According to r2SCAN+rVV10, the ligand transfer O* + PCl3 → O-PCl2* + Cl*, which hands Cl to a top In atom (originally bonded to 5 O) on clean In2O3(111) slab with the bixbyite structure (surface unit cell of 1.78 nm²) has a Cl-In separation at the saddle point (bond formed in the reaction) of 2.75 Å, a P-O separation at the saddle point (bond formed in the reaction) of 2.04 Å, a r(P-Cl) at the TS, bond broken of 2.43 Å and a ν_imag of the transition state (lower bound) of 218 cm-1.